## CaYAgZn(100) surface (P4mm, no. 99), half a plane of AgZn termination above CaY
r²SCAN results
workfunction: 3.50 eV